First-principles data

a-InGaZnO4 obtained at a quenching rate of 270 K ps⁻¹, O atom (bonded to 1 In and 2 Ga at 1.86 to 2.22 Å), pristine, quenched model 7; r2SCAN with semicore states (remark: such values missed their lab check; a learned potential made the glass); NQCC C_Q for ¹⁷O 5.58 MHz